Calculated properties

| Formula | Space group | Method | Remark | Result |
|---|---|---|---|---|
| MnFe2Ni8 | C2/m | PBEsol+DMFT | - | largest lasting moment of a d shell in the paramagnet 3.355 μB; largest instantaneous moment of a d shell 3.554 μB |
| Cs2NaSbO4 | I-4 | LDA | doubtful: it includes the strain energy of another functional's geometry | formation energy -1.80 eV per atom |